{"compound": "ordered Sn0.5Ge0.5", "space_group": "Cm, no. 8", "system": "Ge(Sn)⁰ defect (next to 3 Ge and 1 Sn), 36-atom cell, Ge-rich", "method": "PBEsol", "formation energy [eV]": 0.2}
{"compound": "Pd8Ni3Pt", "space_group": "P1, no. 1", "method": "PBEsol", "magnetic moment per atom [μB/atom]": 0.5}
{"compound": "MnFe2Co2", "space_group": "P-1, no. 2", "method": "BEEF-vdW", "remark": "doubtful: it includes the strain energy of another functional's geometry", "mixing energy relative to MnFe4 and MnCo4 in the C2/m structure [meV atom⁻¹]": -41.27}
{"compound": "La3ScN2O3", "space_group": "Cm, no. 8", "method": "HSE06", "ΔH_f [eV/atom]": -2.5}
{"compound": "ordered Cu2Te0.5Se2.5", "space_group": "Pmmn, no. 59", "system": "Bi(Se) defect (next to 4 Cu), 1 in 20", "method": "r²SCAN+rVV10", "density of electronic states g(E) within roughly 0.4 eV on either side of the Fermi level [states/eV per atom]": 0.542}
{"compound": "Y3Sc3In2N8", "space_group": "Pm, no. 6", "system": "Ge(In) defect (site 1 of 2), 1 in 4", "method": "r²SCAN+rVV10", "substitution energy [eV]": 1.4}
{"compound": "Sc4Pt3Ag", "space_group": "R-3m, no. 166", "method": "PBEsol", "density of electronic states g(E) within roughly 0.4 eV on either side of the Fermi level [states/eV per atom]": 0.703}
{"compound": "Cu2Co2TiSnSe8", "space_group": "C2/m, no. 12", "method": "r²SCAN", "D_calc [g/cm^3]": 6.144, "⟨d_NN⟩ [Å]": 2.432, "a-axis lattice constant [Å]": 12.48, "unit cell dimension b [Å]": 7.363, "c-axis lattice parameter [Å]": 7.392, "∠(a, c) of the conventional cell [degrees]": 123.9}
{"compound": "Mg6SnO8", "space_group": "Fm-3m, no. 225", "system": "Cu(Mg) defect, 1 in 24", "method": "r²SCAN", "total magnetic moment per cell [μB]": 1, "maximum atom-resolved spin moment [μB]": 0.692}
{"compound": "stannite Cu2ZnGeS4", "space_group": "I-42m", "system": "Nb substituting for Zn, 1 in 5", "method": "r²SCAN", "a-axis lattice constant [Å]": 5.335, "c-axis lattice parameter [Å]": 10.59, "⟨d⟩ from the doped site to its 4 NNs [Å]": 2.344, "relative variation of the volume per atom [%]": 1.784}
{"compound": "YSc5N6", "space_group": "P4/mmm, no. 123", "system": "Pb(Sc) defect (site 2 of 3), 1 in 20", "method": "HSE06", "calculated maximum gap around the Fermi energy [eV]": 1.018, "calculated gap between the highest occupied and lowest unoccupied levels [eV]": 0.000}
{"compound": "HgZn4S2Te3 (11-20) surface", "space_group": "R3m, no. 160", "system": "8.3 Å film", "method": "PBEsol", "electron affinity χ [eV]": 3.9}
{"compound": "CdHg2ZnS4", "space_group": "P3m1, no. 156", "method": "r²SCAN+rVV10", "calculated maximum gap around the Fermi energy [eV]": 0.516, "calculated gap between the highest occupied and lowest unoccupied levels [eV]": 0.516}
{"compound": "Zn2SnGeP4", "space_group": "I-4, no. 82", "method": "HSE12s", "volume per atom [Å³ per atom]": 21}
{"compound": "Ag2Ga2STe3", "space_group": "C2, no. 5", "system": "Sb(Te) defect (site 1 of 2), 1 in 12", "method": "PBEsol+D3(BJ)", "total magnetic moment per cell [μB]": 0.927, "maximum atom-resolved spin moment [μB]": 0.166}
{"compound": "PdAuBi6 (11-20) surface", "space_group": "R-3, no. 148", "system": "3.5 Å film", "method": "HSE06", "remark": "doubtful: it includes the strain energy of another functional's geometry", "surface formation energy [J m⁻²]": 0.4}
{"compound": "MgPt5Sn", "space_group": "P4/mmm, no. 123", "system": "Pt(Mg)⁰ defect, 28-atom cell, from the pure elements", "method": "r²SCAN", "formation energy [eV]": 2.6}
{"compound": "BaAlSiF", "space_group": "P4/nmm", "system": "(100) surface, 12.6 Å film", "method": "HSE06", "calculated smallest valence-to-conduction band gap at the same k-point [eV]": 0.319}
{"compound": "Sr2Ag2ZrS5", "space_group": "C2/m, no. 12", "method": "HSE06", "a-axis lattice constant [Å]": 13.11, "unit cell dimension b [Å]": 3.892, "c-axis lattice parameter [Å]": 10.28, "D_calc [g/cm^3]": 4.726, "⟨d_NN⟩ [Å]": 2.634, "∠(a, c) of the conventional cell [degrees]": 120.5}
{"compound": "BaPtAs2O8", "space_group": "C2/m, no. 12", "system": "V(O)⁰ defect (site 3 of 3), 36-atom cell, from the pure elements", "method": "r²SCAN+D3(BJ)", "formation energy [eV]": 2.4}
{"compound": "Ba2Cu2O3", "space_group": "C2/m, no. 12", "method": "PBEsol", "ΔH_f [eV/atom]": -1.7}
{"compound": "YCu4Zn2 (100) surface", "space_group": "I4/mmm, no. 139", "system": "15.9 Å film", "method": "PBEsol", "density of electronic states g(E) within roughly 0.2 eV on either side of the Fermi level [states/eV per atom]": 0.406}
{"compound": "SrAg3Ga9", "space_group": "P-1, no. 2", "system": "V(Ga)⁰ defect (5-fold site), 26-atom cell", "method": "r²SCAN", "remark": "doubtful: a label or description may not fit the structure that was computed", "density of electronic states g(E) within roughly 0.4 eV on either side of the Fermi level [states/eV per atom]": 0.316}
{"compound": "Ca8As5P", "space_group": "I-4", "system": "neutral Ca vacancy (site 1 of 2), 28-atom cell, from the pure elements", "method": "PET-OMat-S (machine-learned potential)", "formation energy [eV]": 2.7}